Simulation summary

CTa [Fm$\bar{3}$m], Os$_{Ta}$ by r2SCAN meta-GGA (remark: not checked against measurements) => Os impurity formation energy, referenced to bulk Os and bulk Ta 3.93 eV
Pd replacing one Si atom at a depth of 3.1 Å in Ni-terminated δ-Ni$_2$Si(100), axes b < a < c by rev-vdW-DF2 (remark: this method missed its lab check on pure metals; the clean slab may be magnetic; a whole plane shifted sideways, so it may depend on the slab's size) => energy to replace one silicon atom with palladium using the elemental solids as reservoirs 2.25 eV
reaction Si3H8* → SiH3SiH2* + SiH3* on Si-terminated CoSi2(111) precovered with 0.7 iPr-dad per nm², 1.49 nm² cell, iPr-dad: 1,4-diisopropyl-1,4-diazabutadiene by RPBE//rev-vdW-DF2 => reverse activation energy relative to the separately adsorbed products 2.37 eV, TS energy vs. gas-phase reactant 1.36 eV
wurtzite BeO [P63mc], interstitial Ag, in the lowest form on its migration path by HSE06 hybrid DFT (remark: a rival form or path lies close; the supercell may bias an open shell's anisotropy; not checked against measurements) => lowest eigenvalue of the elastic dipole tensor in charge state 0 (positive for lattice expansion) 31.0 eV, middle principal value of the elastic dipole tensor P$_{ij}$ at q = 0 (positive = expands the crystal) 31.4 eV, highest principal component of the elastic dipole tensor, P$_{max}$ (charge state 0, positive for expansion of the host) 42.1 eV
amorphous ternary oxide containing indium and zinc in a mole ratio of 1 to 2, Zn atom (neighbours O at 1.90, 1.92 and 1.96 Å; nearest metal Zn at 2.91 Å; 2.24 Å from the defect) at an O vacancy (charge +2; the missing O was bonded to 2 In and 2 Zn; nearest metals In at 2.2 Å, Zn at 2.2 Å, In at 2.3 Å, Zn at 2.8 Å and Zn at 3.4 Å) by LAK on r2SCAN geometries (remark: such values missed their lab check; a learned potential made the glass) => ⁶⁷Zn C_Q 50.6 MHz, quadrupolar asymmetry parameter η$_Q$ 0.43
amorphous InGaZnO4 with 6.9 OH per nm², band of the torsion of OH bonded to Ga (one mode per cell) at the reacting site before the step O-H* + SiMe3(NMe2) → O-SiMe3* + HNMe2, 1.2 nm² cell by GGA-PBEsol (remark: not checked against measurements; one small patch, and a learned potential made the glass; rough, from few k-points) => IR intensity per cell summed over both in-plane directions 88 km/mol
heavily silicon-doped InAlP$_2$ (P-4m2) with 12.5% indium-site substitution (1.4×10²¹ cm⁻³), ordered alloy, periodic array of neutral dopants, at the undoped r2SCAN lattice, no spin-orbit coupling by TASK on r2SCAN geometries (remark: the same calculation in HSE06 missed its lab check) => electron effective mass from the plasma frequency (undoped host, rigid bands, same n) 0.455 m_e, unscreened plasma frequency ħω_p (rigid-band model of the undoped host, same electron density) 2.03 eV
hydroxylated anatase TiO$_2$(001) (4.7 terminal OH nm⁻²), reaction OH* + tBuOH → OtBu* + H2O (surface group's replacement), 1.28 nm² cell by rev-vdW-DF2//r2SCAN+rVV10 (remark: not checked against measurements) => activation energy from the adsorbed state 0.46 eV, apparent barrier referenced to separated reactants -0.42 eV, reverse barrier height with respect to the products in their adsorbed state 0.15 eV, energetic span of the reaction path, desorption included (largest rise from any state to a later one) 0.52 eV
Al [Fm$\bar{3}$m], P–vacancy complex, P next to 12 Al by r2SCAN+rVV10 on rescaled r2SCAN geometries (remark: not checked against measurements) => binding energy of interstitial phosphorus to the vacancy excluding ZPE (positive for attraction) 2.81 eV, vacancy trap binding energy for the phosphorus interstitial (attraction positive, r2SCAN ZPVE included) 2.85 eV
O-transfer step from adsorbed CFO to the Ir(100) surface, CFO* → CF* + O* by harmonic transition-state theory on RPBE//rev-vdW-DF2 => lg(k$_{fwd}$/s⁻¹) at 200 °C 2.8, lg(k$_{fwd}$/s⁻¹) at 300 °C 4.5, lg(k$_{fwd}$/s⁻¹) at 400 °C 5.7, log10 k$_b$ (s⁻¹ per site, unit coverages) at 300 °C 5.3
gaseous HfCp, name: (cyclopentadienyl)hafnium by binary-encounter-Bethe (BEB) theory on Hartree-Fock orbitals with an ωB97M-V threshold (remark: not checked against measurements; its ionization threshold is unsure) => total electron-impact ionization cross section at 8 eV 1.64 Å², total electron-impact ionization cross section at 10 eV 3.27 Å², total electron-impact ionization cross section at 12 eV 5.05 Å²
HfZrO4 [Pc], Y on Zr's site next to a vacancy of O, on the O site with 1 Hf + 2 Zr neighbours at a mean 2.11 Å, net spin 1 μB at charge 0 and 0 μB at charge -1, in a metastable form at charge -1 by r2SCAN meta-GGA (remark: the pair isn't bound at some charges; the host also self-traps holes; such values missed their lab check) => 0 K emission peak width (FWHM) for capture of a VBM hole by the -1 charge state 0.48 eV
(La, Li) co-doped anatase TiO$_2$ (1 La_Ti + 1 Li_i in 16 f.u.), lowest arrangement found, stress-free, space group P1, the ideal anatase cell's axes a ≤ b by DFT-LDA (remark: the same calculation in PBEsol on the r2SCAN+rVV10 structure missed its lab check) => electronic dielectric constant along a 6.40, clamped-ion permittivity along the b axis 6.37, cc component of the high-frequency dielectric tensor ε$_∞$ 5.84
isolated Nb atom adsorbed at the B-type ledge of Rh(111) (triangular microfacet geometry) by transition-state theory on RPBE with PBEsol's prefactor (remark: the same calculation in r2SCAN+rVV10 missed its lab check on barriers; the adatom is metastable, as it's lower once it enters or rearranges the surface) => step-down hop rate per path at 25 °C 52 s⁻¹, step-down hop rate per path at 100 °C 6900 s⁻¹, step-down hop rate per path at 250 °C 1.8e+06 s⁻¹, step-down hop rate per path at 400 °C 4e+07 s⁻¹
baddeleyite (O$_2$Zr), H$_{i}$-Cl$_{O}$ associate, charge +1, spin 1/2, on the O site with 3 Zr at a mean 2.09 Å, about C1 symmetry, nucleus: O with 4 Zr at 2.15 to 2.25 Å, 2.17 Å from the atom with the most spin by PBEsol on HSE06 geometries (remark: this charge is never the stable one) => ¹⁷O Fermi contact term 1.34 MHz, anisotropic part b of the ¹⁷O hyperfine interaction (A∥ = a$_{iso}$ + 2b) -2.62 MHz, electric quadrupole interaction constant eQV_zz/h of O-17 -1.04 MHz, atomic spin population (Voronoi partitioning) 0.034 electrons
the reaction WCl* → W* + Cl* on Si-terminated tetragonal WSi2(112) precovered with 4.8 I per nm², 1.24 nm² cell by harmonic transition-state theory on RPBE//rev-vdW-DF2 (remark: the surface itself rearranges; the layer rearranges into a higher form than its reference, and a lower one may exist; the saddle has no imaginary mode on a rigid slab) => log10 k$_b$ (s⁻¹ per site, unit coverages) at 300 °C 9.9